Within ωB97M-V/SMD//B3LYP-D4 with 12 explicit outer waters, [WO(OH)4(H2O)]- (solvent: water) (geometry: octahedral, multiplicity: 2) is found to have a mean total outer-water charge ⟨Q_IAO⟩ of -0.33 e.
[In(OH)4(H2O)]- (solvent: water) (trigonal-bipyramidal coordination, total spin 0) was studied in ωB97M-V/SMD//B3LYP-D4 with 12 explicit outer waters, where its mean total outer-water charge ⟨Q_IAO⟩ equals -0.43 e.